Crystal	Space group	Functional	Remark	Result
body-centered cubic W (110)/triclinic HfZrO<sub>4</sub> (101) [baddeleyite (-101)] interface, fit 3	-	r²SCAN+rVV10	this method failed a lab check: work of separation	work of separation 1.96 J/m²
PbI<sub>2</sub> (0001) [4H polytype]/Ge (110) interface, fit 2	-	r²SCAN+rVV10	-	work of separation 0.210 J/m²; shortest distance across 3.73 Å; interface dipole -0.248 eV
SrNbO<sub>3</sub> (100)/SnO<sub>2</sub> (100) interface	-	r²SCAN+rVV10 with HSE06 band edges	this method failed a lab check: a barrier's change between two metals on one substrate	electron barrier -0.383 eV; hole barrier 3.24 eV
Ba<sub>0.5</sub>Sr<sub>0.5</sub>ZrO<sub>3</sub>/La<sub>0.5</sub>Y<sub>0.5</sub>LuO<sub>3</sub> interface on a (001) SrZr<sub>0.25</sub>Sn<sub>0.75</sub>O<sub>3</sub> substrate	-	a dielectric-dependent hybrid + SOC	-	hole barrier from the first layer into the second -1.08 eV; computed first layer's gap 5.58 eV; computed second layer's gap 6.44 eV
ZrAl<sub>3</sub> (001)/HgCdTe<sub>2</sub> (001) [zincblende (100)] interface	-	r²SCAN+rVV10	this method failed a lab check: work of separation	work of separation 1.14 J/m²
RuAl (110)/AlO<sub>2</sub>H (100) interface, fit 2	-	r²SCAN+rVV10	-	shortest distance across 2.41 Å; interface dipole 1.41 eV
AuSn<sub>4</sub> (010)/Cu (100) interface, fit 2	-	r²SCAN+rVV10	-	work of separation 1.84 J/m²; shortest distance across 2.56 Å; contact potential -0.312 eV
Tc (10-10)/FeB (001) interface	-	r²SCAN+rVV10	-	work of separation 4.63 J/m²; shortest distance across 2.08 Å; contact potential -0.0464 eV
Sn (101)/Pd<sub>2</sub>Si (0001) interface, fit 3	-	r²SCAN+rVV10	-	work of separation 2.02 J/m²; shortest distance across 2.68 Å; contact potential -0.247 eV
ε-GaSe (0001)/ZnO (0001)A interface	-	r²SCAN+rVV10	-	work of separation 0.467 J/m²; shortest distance across 2.85 Å; interface dipole -0.678 eV
Pm-3m ScF3(110) on Fd-3m MgAl2O4(110)	-	r²SCAN+rVV10 with HSE06 band edges	-	valence offset (film less substrate) -3.06 eV; conduction offset (film less substrate) -1.54 eV
NdCd (110)/Au (111) interface, fit 2	-	r²SCAN+rVV10	-	work of separation 2.75 J/m²; shortest distance across 2.76 Å; contact potential -1.76 eV
Hf<sub>2</sub>GaC	P6<sub>3</sub>/mmc	r2SCAN meta-GGA	-	shear modulus 110 GPa; Young's modulus 265 GPa
Mo<sub>2</sub>N (001)/Cu (111) interface, fit 2	-	r²SCAN+rVV10	-	work of separation 2.96 J/m²; shortest distance across 2.30 Å; contact potential -1.39 eV
Ir (111)/TiSi<sub>2</sub> (001) (Fddd) interface	-	r²SCAN+rVV10	-	work of separation 5.70 J/m²; shortest distance across 2.43 Å; contact potential 1.97 eV
ThNiSn (110)/SnO<sub>2</sub> (100) interface	-	r²SCAN+rVV10	-	work of separation 2.63 J/m²; shortest distance across 2.06 Å; interface dipole -2.57 eV